{"formula": "AlN(10-10) with OH and H coadsorbed one per site on all first-layer Al and N atoms respectively", "case": "band of the rock of CH3 bonded to N (the highest in wavenumber of 3 such; 3 modes per cell) at the reacting site after the step O-H* + Hf(NMe2)4 → O-Hf(NMe2)3* + HNMe2, simulation cell of 0.9 nm²", "xc": "rev-vdW-DF2", "remark": "not checked against measurements; the product may have lower forms", "infrared intensity (per cell, field normal to the surface) [km/mol]": 13}
{"formula": "bare Mo(110)", "case": "band of the symmetric stretch of H bonded to B and Mo (mixed with the antisymmetric stretch of H bonded to B and Mo; the 2nd highest in wavenumber of 3 such; one mode per cell) at the reacting site after the step BH3 → BH2* + H*, 1.1 nm² cell", "xc": "PBEsol", "remark": "not checked against measurements; the product may have lower forms", "infrared intensity (per cell, field normal to the surface) [km/mol]": 0.0}
{"formula": "bare Al(111)", "case": "band of the C-C stretch of CH bonded to two C and Ru (the lower in wavenumber of 2 such; one mode per cell) at the reacting site after the step RuCp2 → Ru(C5H5)* + C5H5*, 1.1 nm² cell", "xc": "PBEsol", "remark": "not checked against measurements; the product may have lower forms", "infrared intensity (per cell, field normal to the surface) [km/mol]": 3.6}
{"formula": "Si(100)-(2×1) with coadsorbed OH and H (one pair per dimer, all OH along one edge of the dimer row)", "case": "band of the C-C stretch of CH3 bonded to C (mixed with the rock of CH3 bonded to C; the higher in wavenumber of 2 such; 2 modes per cell) at the reacting site after the step O-H* + Hf(NEtMe)4 → O-Hf(NEtMe)3* + HNEtMe, simulation cell of 1.2 nm²", "xc": "r²SCAN+rVV10", "remark": "not checked against measurements; the product may have lower forms", "infrared intensity (per cell, field normal to the surface) [km/mol]": 1.9}
{"formula": "α-cristobalite SiO2(101) slab bearing 4.9 single silanols (≡Si-OH) per square nanometer of surface", "case": "band of the O-H stretch of OH bonded to Si (mixed with the O-H stretch of OH bonded to B and Hf; 2 modes per cell) at the reacting site after the step B-O-H* + HfCl4 → B-O-HfCl3* + HCl (earlier: BCl3 binds at O-H and loses Cl as HCl, then H2O replaces the grafted group's Cl with OH, releasing HCl (twice)), simulation cell of 1.6 nm²", "xc": "r²SCAN+rVV10", "remark": "not checked against measurements; the product may have lower forms", "infrared intensity (per cell, field normal to the surface) [km/mol]": 13}
{"formula": "clean (110) surface of tungsten", "case": "band of the bend of CH bonded to two C and Ru (the 6th highest in wavenumber of 6 such; 3 modes per cell) at the reacting site after the step RuCp2 → Ru(C5H5)* + C5H5*, simulation cell of 1.1 nm²", "xc": "r²SCAN+rVV10", "remark": "not checked against measurements; the product may have lower forms", "infrared intensity (per cell, field normal to the surface) [km/mol]": 57}
{"formula": "clean (110) surface of copper", "case": "band of the symmetric C-H stretch of CH3 bonded to Si (3 modes per cell) at the reacting site after the step SiMe3(NMe2) → SiMe3* + NMe2*, simulation cell of 1.1 nm²", "xc": "r²SCAN+rVV10", "remark": "not checked against measurements; the product may have lower forms", "infrared intensity (per cell, field normal to the surface) [km/mol]": 8.7}
{"formula": "amorphous InGaZnO4 with 6.9 OH per nm²", "case": "band of the C-C stretch of CH3 bonded to C (mixed with the skeletal bend at SiH2 bonded to N and O; bend of OH bonded to Ga and In; the 3rd highest in wavenumber of 3 such; one mode per cell) at the reacting site before the step O-H* + O-SiH2(NHtBu)* → (O)2SiH2* + tBuNH2 (earlier: SiH2(NHtBu)2 binds at O-H and loses NHtBu as tBuNH2), 1.2 nm² cell", "xc": "rev-vdW-DF2", "remark": "not checked against measurements; one small patch, and a learned potential made the glass", "infrared intensity (per cell, field normal to the surface) [km/mol]": 14}
{"formula": "hydroxylated α-Al2O3(0001), with 15.3 bridging OH per nm²", "case": "band of the C-C stretch of CH bonded to two C (mixed with the Si-C stretch of C bonded to two C and Si; bend of CH bonded to two C; the 3rd highest in wavenumber of 3 such; one mode per cell) at the reacting site after the step O-H* + SiPh(OMe)3 → O-SiPh(OMe)2* + MeOH, 1.4 nm² cell", "xc": "PBEsol", "remark": "not checked against measurements; the product may have lower forms", "infrared intensity (per cell, field normal to the surface) [km/mol]": 12}
{"formula": "Ge(100)-(2×1), with one SH and one H on each dimer, and every SH on the same side of the row", "case": "band of the Hf-S stretch of S bonded to Ge and Hf (mixed with the Ge-S stretch of S bonded to Ge and Hf; one mode per cell) at the reacting site after the step S-H* + HfCl4 → S-HfCl3* + HCl, 1.3 nm² cell", "xc": "PBEsol", "remark": "not checked against measurements; the product may have lower forms", "infrared intensity (per cell, field normal to the surface) [km/mol]": 0.4}
{"formula": "amorphous HfO2 with 6.7 OH/nm²", "case": "band of the antisymmetric Hf-O stretch of OH bonded to two Hf (the lower in wavenumber of 2 such; one mode per cell) at the reacting site before the step O-HfCl3* + H2O → O-HfCl2(OH)* + HCl (earlier: HfCl4 binds at O-H and loses Cl as HCl), simulation cell of 1.2 nm²", "xc": "PBEsol", "remark": "not checked against measurements; one small patch, and a learned potential made the glass; rough, from few k-points", "infrared intensity (per cell, summed over both in-plane directions) [km/mol]": 50}
{"formula": "bare Rh(111)", "case": "band of the umbrella of CH3 bonded to Si (3 modes per cell) at the reacting site after the step SiMe3(NMe2) → SiMe3* + NMe2*, 1.0 nm² cell", "xc": "r²SCAN+rVV10", "remark": "not checked against measurements; the product may have lower forms", "infrared intensity (per cell, field normal to the surface) [km/mol]": 2.9}